Calculated properties

At the DFT-r2SCAN level, Ce_In in monoclinic InAl7N8 (Cm) (alloy with an ordered atomic arrangement) shows a d_NN(Ce–N) at q = +1 of 2.15 Å, an off-center displacement of Ce (charge state +1) of 0.05 Å, a d_NN(Ce–N) at q = 0 of 2.21 Å and an off-center displacement of Ce (charge state 0) of 0.02 Å.
According to LAK ΔSCF on r2SCAN geometries, an In atom (with a share of the trapped electrons; neighbours O at 2.08, 2.09 and 2.12 Å; nearest metal In at 2.77 Å; 3.54 Å from the defect) at interstitial H (charge -1; as a hydroxyl; nearest metals Zn at 2.5 Å, Zn at 2.5 Å, In at 2.7 Å, Zn at 2.7 Å and Zn at 2.8 Å) in a-In–Ga–Zn–O with cation ratio In:Ga:Zn = 1:1:4 (remark: not checked against measurements; a learned potential made the glass; metals trap two of the electrons, and in HSE06 such forms are almost never as stable as charge +1; includes a lasting rearrangement of the glass; without the cell's charged background, about 0.2 eV higher per unit of positive charge) has an E_B(In 3d) − ⟨E_B(In 3d, defect-free film)⟩ of -0.27 eV.
At the DFT-PBEsol level, the band of the symmetric Si-C stretch of CH3 bonded to Si (mixed with the symmetric Si-O stretch of O bonded to two Si; one mode per cell) at the reacting site before the step O-SiMe3* + MoO2Cl2 → O-MoO2Cl* + SiMe3Cl (earlier: SiMe3(NMe2) binds at O-H and loses NMe2 as HNMe2) on α-cristobalite SiO2(101) surface with 4.9 single silanol groups per nm² (lateral cell size 1.6 nm²) (remark: such values missed their lab check in r2SCAN+rVV10; less sure, as it couples to atoms that were held) shows a wave number (harmonic) of 586 cm^-1.
At the rev-vdW-DF2 level, atomic H on Ru (0001) pre-dosed with Me-amd at 1.9 nm⁻² (1.59 nm² cell, Me-amd: N,N'-dimethylacetamidinate) shows a net charge of the adsorbed species by Bader analysis of -0.28 e, an adsorption-induced work function shift Δφ of 0.18 eV and a highest harmonic vibrational frequency of the adsorbate of 1080 cm^-1.
According to HSE06//r2SCAN+rVV10, a Zr adatom on bare InP(110) (remark: the same calculation in r2SCAN+rVV10 missed its lab check on barriers; the adatom is metastable, as it's lower once it enters or rearranges the surface; it may sink or react before it hops; it lies within the top layers, so is no ordinary adatom) has a surface migration energy by the hopping mechanism, easiest direction of 1.504 eV.
According to DD-PBE0 on HSE06 geometries, Sc_Si–Cl_C in 4H-silicon carbide (4H polytype, charge -1, spin 1/2, on the hexagonal site of C and the quasi-cubic site of Si, about C1 symmetry, nucleus: Si with 4 C at 1.88 to 1.89 Å and 1 Si at 2.63 Å, 2.63 Å from the atom with the most spin) has a net spin within the atom's Voronoi cell of 0.058 electrons.
At the HSE06 on r2SCAN+rVV10 geometries level, antipolar orthorhombic Pbca ZrO2 with cation fractions of 3.12% strontium and 6.25% niobium (fully relaxed Zr29Nb2SrO64 supercell, one special quasi-random structure) (remark: not checked against measurements) shows a relative energy (polar Pca2_1 phase = 0) of -7.6 meV per formula unit.
According to r2SCAN+rVV10, a free-standing (110)-cut membrane of rutile-structured SnO2 (P42/mnm) comprising 6 cationic layers (2×1 cell, bare, 2 N on O sites and 1 O vacancy per 43 Å² cell, dopants in the second cation layer) (remark: not checked against measurements; the k-mesh can miss a band edge) has an ionization energy of the surface near the dopants of 7.91 eV, a far-side ionization potential (IP) of 7.73 eV, an electron affinity of the surface near the dopants of 6.74 eV, an E_EA at the face opposite the dopant side of 6.56 eV and a calculated band gap E_g (counting any surface states) of 1.17 eV.
At the r2SCAN on HSE06 geometries level, H_i–Be_Al in w-aluminum nitride (charge -1, spin 1/2, about Cs symmetry, nucleus: Al with 4 N at 1.90 to 1.92 Å and 1 H at 1.94 Å, 1.94 Å from the atom with the most spin, mean of 2 alike) (remark: this charge is never the stable one; the isotropic part lacks core polarization) shows a ²⁷Al isotropic hyperfine coupling constant of -13.8 MHz and a b(²⁷Al) = (A_∥ − A_iso)/2 of 1.59 MHz.
At the transition-state theory on r2SCAN+rVV10 level, the reaction CBr4(g) → CBr3* + Br* (dissociative adsorption; CBr3 goes to the As atom and Br to the Ga atom) at two top atoms that face each other across a trough (bare Ga and bare As) on adsorbate-free GaAs(110) (1.35 nm² slab cell) (remark: this method missed its lab check on barriers; a spin crossing wasn't calculated) shows a log₁₀ of the rate of crossing the barrier from the gas, per free site, in s⁻¹, at p = 1 Torr and T = 400 °C of 3.8, a log₁₀ of the rate of crossing the barrier from the gas, per free site, in s⁻¹, at p = 1 Torr and T = 550 °C of 3.5, a log₁₀ of the rate of crossing the barrier from the gas, per free site, in s⁻¹, at p = 1 Torr and T = 700 °C of 3.4, a lg(k/s⁻¹), adsorbed state → TS, at 400 °C of 11.0, a lg(k/s⁻¹), adsorbed state → TS, at 550 °C of 11.4 and a lg(k/s⁻¹), adsorbed state → TS, at 700 °C of 11.7.
According to DD-PBE0 on HSE06 geometries, N_O–Hf_Zr in monoclinic zirconia (charge +2, spin 1/2, on the O site with 3 Zr at a mean 2.09 Å, about C1 symmetry, nucleus: O with 1 Hf at 2.13 Å and 3 Zr at 2.14 to 2.29 Å, 2.61 Å from the atom with the most spin) has a ¹⁷O A_iso of -3.22 MHz, an anisotropic ¹⁷O hyperfine coupling constant b (A∥ = a + 2b) of -2.14 MHz, a ¹⁷O nuclear quadrupole coupling e²Qq/h of -0.94 MHz and a net spin within the atom's Voronoi cell of 0.011 electrons.
At the binary-encounter-Bethe (BEB) theory on G0W0 levels//ωB97X-D3(BJ) level, gaseous BH2(OiPr) (name: isopropoxyborane) (remark: not checked against measurements) shows an electron-impact ionisation rate coefficient for Maxwellian electrons at kT = 2 eV of 1.4e-16 m³/s, an electron-impact ionisation rate coefficient for Maxwellian electrons at kT = 3 eV of 1.6e-15 m³/s, an electron-impact ionisation rate coefficient for Maxwellian electrons at kT = 5 eV of 1.3e-14 m³/s and an electron-impact ionisation rate coefficient for Maxwellian electrons at kT = 10 eV of 7.8e-14 m³/s.
At the PBEsol on HSE06 geometries level, interstitial H (charge -1; 0.6 Å into the amorphous SiO2 from the SiO2/HfO2 interface nearest the channel's lower face; nearest its centre are H at 0.0 Å, Hf at 2.0 Å and O at 2.2 Å) in a stack of Si(110)/SiO2/HfO2 stack (remark: atoms' shifts narrowly missed their lab check; one small model of the interface) shows a change in initial-state Hf 4f binding energy caused by the defect at one atom 2.0 Å from its centre of -0.43 eV, a change in initial-state O 1s binding energy caused by the defect at one atom 2.2 Å from its centre of -0.07 eV, a change in initial-state Hf 4f binding energy caused by the defect at one atom 2.3 Å from its centre of -0.22 eV, a change in initial-state O 1s binding energy caused by the defect at one atom 2.3 Å from its centre of -0.75 eV, a change in initial-state O 1s binding energy caused by the defect at one atom 2.7 Å from its centre of -0.34 eV and a change in initial-state Si 2p binding energy caused by the defect at one atom 2.8 Å from its centre of -0.43 eV.
At the DD-PBE0 on HSE06 geometries level, Hf_Al–F_O in sapphire (alumina) (charge +1, spin 1/2, about C1 symmetry, nucleus: Al with 6 O at 1.84 to 2.00 Å, 3.61 Å from the atom with the most spin) (remark: the isotropic part lacks core polarization) shows a ²⁷Al isotropic hyperfine coupling constant of 16.7 MHz and a b(²⁷Al) = (A_∥ − A_iso)/2 of 0.96 MHz.
According to DFT-r2SCAN, a Ga atom (bonded to 5 O; 3.79 Å from the defect) at an O vacancy holding one H (charge -1; as H on metal; the missing O was bonded to 3 Ga; nearest metals Ga at 1.9 Å, Ga at 2.1 Å, Ga at 2.2 Å, Ga at 3.2 Å and Ga at 3.3 Å) in amorphous In-Ga-O with In:Ga = 1:5 (remark: not checked against measurements; a learned potential made the glass; metals trap two of the electrons, and in HSE06 such forms are almost never as stable as charge +1; without the cell's charged background, about 0.2 eV higher per unit of positive charge; with the core hole its sign may differ) has an initial-state Ga 1s binding energy relative to the average for gallium in the defect-free film of -0.35 eV and a change in the atom's initial-state Ga 1s binding energy on introducing the defect of -0.28 eV.
According to DFT-r2SCAN, an O atom (bonded to 3 Ga; 3.22 Å from the defect) at an O vacancy (charge 0; the missing O was bonded to 3 Ga; nearest metals Ga at 1.2 Å, Ga at 1.7 Å, Ga at 2.6 Å, Ga at 3.1 Å and Ga at 3.1 Å) in amorphous Ga-Zn-O with Ga:Zn = 5:1 (remark: such values missed their lab check; a learned potential made the glass; includes a lasting rearrangement of the glass) has a ¹⁷O NMR quadrupolar coupling parameter C_Q of 5.63 MHz and an EFG asymmetry parameter η of 0.38.
At the r2SCAN on HSE06 geometries level, Mn_i in diamond-cubic germanium (Fd-3m) (at the measured lattice, charge +1, spin 2, about C3v symmetry, nucleus: Ge with 4 Ge at 2.43 to 2.44 Å, 5.02 Å from the atom with the most spin, mean of 3 alike) shows a net spin within the atom's Voronoi cell of 0.015 electrons.
According to DFT-r2SCAN, a Zn atom (with a share of the trapped electrons; neighbours O at 1.96, 1.96 and 2.13 Å; nearest metal In at 2.61 Å; 4.0 Å from the defect) at interstitial H (charge -1; as a hydroxyl; nearest metals Zn at 2.3 Å, Zn at 2.3 Å, Zn at 2.5 Å, Zn at 2.5 Å and In at 2.6 Å) in amorphous In-Zn-O with In:Zn = 1:5 (remark: a learned potential made the glass; it may ionize in a larger cell; metals trap two of the electrons, and in HSE06 such forms are almost never as stable as charge +1) has an increase in s-electron count within the atomic sphere relative to the same atom without the defect of 0.07.
At the DFT-r2SCAN level, Li_Zr in rock-salt zirconium nitride (Fm-3m) (remark: not checked against measurements) shows an isotropic elastic dipole (positive for lattice expansion) of -5.5 eV.
According to RPBE//rev-vdW-DF2, SiH3* + SiH2* formation from SiH3SiH2* on the (210) plane of HfSi with a terminating Si layer (unit cell edges b < c < a) (remark: an adsorbate has partly split) has an activation energy from the adsorbed reactant of 0.77 eV.
According to B2GP-PLYP-D3(BJ)//ωB97X-D3(BJ), the gas-phase dissociative ionization e⁻ + RhCp(vtms) → RhCp⁺ + SiMe3(vinyl) + 2 e⁻ (vtms: vinyltrimethylsilane) (remark: not checked against measurements) has a thermochemical onset at 0 K of 9.12 eV.
According to r2SCAN-D4//ωB97X-D3(BJ), the reactant complex of the gas-phase ligand exchange Al(CH3)2Cl + TiCl4 → Al(CH3)Cl2 + Ti(CH3)Cl3 (singlet) (remark: not checked against measurements) has a ΔH_298 with respect to the isolated reactants of -48.5 kJ mol⁻¹.
According to TASK, C on Si's site with added F near the interface of SiO2 on the polar faces of 4H-SiC (3.2 Å into the 4H-SiC from interface 1, the Si face, (0001), of 4H-SiC against SiO2) (remark: one site in one model; a metastable level in HSE06; includes a wider rearrangement of the stack; its depth differs with its charge; the same calculation in HSE06 missed its lab check) has a (+2/+1) charge transition level above the VBM of 4H-SiC of 0.14 eV.
At the HSE06 on r2SCAN geometries level, an In atom (bonded to 6 O; 2.72 Å from the defect) at interstitial H (charge -1; as a hydroxyl; nearest metals Zn at 2.4 Å, Zn at 2.4 Å, Zn at 2.4 Å, Ga at 2.6 Å and In at 2.7 Å) in a-In–Ga–Zn–O with cation ratio In:Ga:Zn = 5:1:6 (remark: such values missed their lab check, which had only other elements; a learned potential made the glass; it may ionize in a larger cell; metals trap two of the electrons, and in HSE06 such forms are almost never as stable as charge +1; includes a lasting rearrangement of the glass; the sign means little, as η is near 1) shows a C_Q (e²qQ/h) of ¹¹⁵In of -176 MHz.
At the DFT-PBEsol level, a 4-atom Bi cluster on bare β-Mo2N(001) (lowest flat-lying form) shows a smallest Bi-Bi separation within the cluster of 3.15 Å, a d_min to surface N of 2.61 Å, a net atomic charge summed over the cluster, Bader method of -0.38 e, a net Hirshfeld spin moment of the cluster of 0.0 μ_B and an adhesion energy relative to the free cluster frozen in its supported geometry (positive = bound) of 12.08 eV.
According to PBEsol on HSE06 geometries, Sr_Hf–Si_Hf in HZO (Pc) (polar orthorhombic phase, Hf and Zr in alternate (001) planes, charge -1, spin 1/2, about C1 symmetry, nucleus: Zr with 7 O at 2.05 to 2.27 Å, 2.27 Å from the atom with the most spin) (remark: this charge is never the stable one; the isotropic part is numerically unsure by about 3 MHz; the isotropic part lacks core polarization) has a ⁹¹Zr Fermi contact term A_iso of 7.61 MHz.
According to rev-vdW-DF2, Ir(C5H7O2)3 adsorbed on Al-modified Ir(111) (11.2 Al adatoms per nm²) (1.61 nm² cell, acac: acetylacetonate) (remark: the surface itself rearranges; the layer rearranges into a higher form than its reference, and a lower one may exist; the search may have missed a lower arrangement of the layer) has a d_min(C–Al), adsorbate C to surface Al of 2.04 Å, a d_min(O–Al), adsorbate O to surface Al of 1.78 Å and a longest C-O bond length in the adsorbate of 1.50 Å.
According to PBEsol on r2SCAN geometries, one impact of a neutral 75 eV Ar atom on fluorinated (-111) surface of monoclinic HfO2 with 18.3 fluorine atoms per square nanometer (incident along the normal, aimed at a point 0.1 Å from the middle of the widest gap between the top atoms, on a line that passes 1.73 Å from F 1.0 Å above the top and 1.85 Å from F 0.3 Å above the top, slab at 0 K) (remark: not checked against measurements; an atom too slow to escape was removed all the same; one trajectory, not a mean) has a residual energy change ΔE (relaxed slab and departed species at rest minus unperturbed slab and free projectile) of 9.50 eV.
According to rev-vdW-DF2, MoOCl4(ads) → MoOCl3(ads) + Cl(ads) on Mo(321) at a Si precoverage of 5.4 nm⁻² (simulation cell of 1.11 nm² in the surface plane) (remark: this method missed its lab check on clean surfaces' barriers; further bonds break past the saddle) has a transition-state energy referenced to the vapour-phase reactant of -4.27 eV and a ΔE_a,app (covered − clean), with gas-phase reference states of 2.52 eV.
According to DFT-PBEsol, Ta substituting for W at the (112)[1-10] symmetric tilt grain boundary in C11b WSi2 (one solute atom per 0.82 nm²) (remark: not checked against measurements) has a change in ideal work of separation per segregant atom, Rice-Wang thermodynamic model, segregant at its most favourable site on either fracture surface (negative if embrittling) of 0.43 eV.
According to DLPNO-CCSD(T)/CBS//B3LYP-D4 plus ωB97M-V/SMD solvation, the aqueous cleavage of the Si-Ge bond of SiH2(GeH3)-GeH3 (a cluster model of SiGe) by HF (1 further explicit water, etchant at 1 mol/L, associative path) (remark: this method missed its lab check) has a complexation free energy at 25 °C (reactant complex minus separated reactants) of 29.4 kJ mol⁻¹, a ΔG(separated reactants → intermediate adduct) at 25 °C of 141.5 kJ mol⁻¹ and a G_rel of transition state 2 (H transfer and Si–Ge bond rupture, 25 °C, zero at the isolated reactants) of 145.7 kJ mol⁻¹.
At the DFT-r2SCAN level, an O atom (bonded to 3 In and 1 Zn; 3.63 Å from the defect) at an O vacancy (charge 0; the missing O was bonded to 3 In and 1 Zn; nearest metals In at 1.7 Å, In at 2.2 Å, Zn at 2.3 Å, In at 2.7 Å and Zn at 3.4 Å) in amorphous In-Zn-O with In:Zn = 2:1 (remark: not checked against measurements; a learned potential made the glass; it may ionize in a larger cell; with the core hole its sign may differ) shows an initial-state O 1s binding energy relative to the average for oxygen in the defect-free film of 0.14 eV and a change in the atom's initial-state O 1s binding energy on introducing the defect of -0.20 eV.